Simulation summary

[r2SCAN+rVV10] Hf3ZnN [Pm-3m]: current spin polarization P (majority minus minority) = 0.00 %, root-mean-square Fermi speed ⟨v_F²⟩^(1/2) = 4.82 10⁵ m/s, minimum directional plasma frequency = 4.03 eV, resistivity–mean free path product = 14.8 10⁻¹⁶ Ω m², ρ × λ (best axis) = 14.8 10⁻¹⁶ Ω m², ρ0λ along the worst transport axis = 14.8 10⁻¹⁶ Ω m²
[r2SCAN] Be1 Ge1 Lu1 [P-6m2]: current spin polarization P (majority minus minority) = 0.00 %, minimum directional plasma frequency = 4.95 eV, max. eigenvalue of the ωp tensor = 5.00 eV, resistivity–mean free path product = 14.2 10⁻¹⁶ Ω m², ρ × λ (best axis) = 14.1 10⁻¹⁶ Ω m², ρ0λ along the worst transport axis = 14.3 10⁻¹⁶ Ω m²
[r2SCAN] Be2 Cu1 [Fddd]: current spin polarization P (majority minus minority) = 0.00 %, minimum directional plasma frequency = 7.05 eV, max. eigenvalue of the ωp tensor = 8.85 eV, resistivity–mean free path product = 8.6 10⁻¹⁶ Ω m², ρ × λ (best axis) = 7.4 10⁻¹⁶ Ω m², ρ0λ along the worst transport axis = 11.2 10⁻¹⁶ Ω m²
[r2SCAN] Sc2PdGe [P21/m]: current spin polarization P (majority minus minority) = 0.00 %, minimum directional plasma frequency = 0.82 eV, max. eigenvalue of the ωp tensor = 2.72 eV, resistivity–mean free path product = 68.5 10⁻¹⁶ Ω m², ρ × λ (best axis) = 34.3 10⁻¹⁶ Ω m², ρ0λ along the worst transport axis = 171.1 10⁻¹⁶ Ω m²
[r2SCAN] Cu3Sb (tricopper antimonide) [Fm-3m]: current spin polarization P (majority minus minority) = 0.00 %, minimum directional plasma frequency = 4.79 eV, max. eigenvalue of the ωp tensor = 4.79 eV, resistivity–mean free path product = 16.7 10⁻¹⁶ Ω m², ρ × λ (best axis) = 16.7 10⁻¹⁶ Ω m², ρ0λ along the worst transport axis = 16.7 10⁻¹⁶ Ω m²
[r2SCAN] CrB-type niobium monoboride: current spin polarization P (majority minus minority) = 0.00 %, minimum directional plasma frequency = 4.20 eV, max. eigenvalue of the ωp tensor = 5.28 eV, resistivity–mean free path product = 14.4 10⁻¹⁶ Ω m², ρ × λ (best axis) = 12.7 10⁻¹⁶ Ω m², ρ0λ along the worst transport axis = 19.1 10⁻¹⁶ Ω m²
[r2SCAN] La2NiN [Cmcm]: current spin polarization P (majority minus minority) = 0.00 %, minimum directional plasma frequency = 1.63 eV, max. eigenvalue of the ωp tensor = 4.35 eV, resistivity–mean free path product = 19.4 10⁻¹⁶ Ω m², ρ × λ (best axis) = 11.8 10⁻¹⁶ Ω m², ρ0λ along the worst transport axis = 77.4 10⁻¹⁶ Ω m²
[r2SCAN+rVV10] mu-Ta6Co7: current spin polarization P (majority minus minority) = 0.00 %, root-mean-square Fermi speed ⟨v_F²⟩^(1/2) = 1.26 10⁵ m/s, minimum directional plasma frequency = 1.28 eV, resistivity–mean free path product = 26.4 10⁻¹⁶ Ω m², ρ × λ (best axis) = 22.8 10⁻¹⁶ Ω m², ρ0λ along the worst transport axis = 38.4 10⁻¹⁶ Ω m²
[r2SCAN] Al1 Ge3 Ni4 [Cm]: current spin polarization P (majority minus minority) = 0.00 %, minimum directional plasma frequency = 3.71 eV, max. eigenvalue of the ωp tensor = 6.22 eV, resistivity–mean free path product = 11.4 10⁻¹⁶ Ω m², ρ × λ (best axis) = 7.8 10⁻¹⁶ Ω m², ρ0λ along the worst transport axis = 17.4 10⁻¹⁶ Ω m²
[r2SCAN] Mg2Ir2Ge [Immm]: current spin polarization P (majority minus minority) = 0.00 %, minimum directional plasma frequency = 4.19 eV, max. eigenvalue of the ωp tensor = 6.84 eV, resistivity–mean free path product = 12.5 10⁻¹⁶ Ω m², ρ × λ (best axis) = 9.0 10⁻¹⁶ Ω m², ρ0λ along the worst transport axis = 19.3 10⁻¹⁶ Ω m²
[r2SCAN] Hf1 Mo1 N2 [Pnma]: current spin polarization P (majority minus minority) = 0.00 %, minimum directional plasma frequency = 2.53 eV, max. eigenvalue of the ωp tensor = 3.80 eV, resistivity–mean free path product = 23.1 10⁻¹⁶ Ω m², ρ × λ (best axis) = 16.9 10⁻¹⁶ Ω m², ρ0λ along the worst transport axis = 31.8 10⁻¹⁶ Ω m²
[r2SCAN] Li1 Ni1 Sn2 [Fm-3m]: current spin polarization P (majority minus minority) = 0.00 %, minimum directional plasma frequency = 6.17 eV, max. eigenvalue of the ωp tensor = 6.17 eV, resistivity–mean free path product = 10.0 10⁻¹⁶ Ω m², ρ × λ (best axis) = 10.0 10⁻¹⁶ Ω m², ρ0λ along the worst transport axis = 10.0 10⁻¹⁶ Ω m²